DFT results

- ordered Hf₀.₅Zr₀.₅Si₂C₃ [Cm, monoclinic]: HSEsol (remark: doubtful: it includes the strain energy of another functional's geometry) alloy formation enthalpy from the Imm2 parent compounds ZrSi₂C₃ and HfSi₂C₃ 0.474 meV/atom